r²SCAN predicts that Ti₂Pd₂AlP in R3m, No. 160 has a cell volume per atom of 17.0 Å³ per atom.